PBEsol+U gives rhombohedral AuCoS₂ [R3̄m, rhombohedral] a mean atomic volume of 16.2 Å^3/atom. HSEsol predicts that tetragonal BHf₅N₄ [I4/m, tetragonal] (external pressure of 3 GPa) has a mean atomic volume of 11.7 Å^3/atom.